First-principles data

AgCd₂GaS₄ (I4̄2m, No. 121) by DFT-HSE06 → theoretical band gap Eg 2.12 eV [experiment: AgCd2GaS4 (orthorhombic): optical gap = 2.15 eV (300 K, n-type)]
SbScO₃ (R3m, No. 160) by OFR2 → theoretical band gap Eg 3.33 eV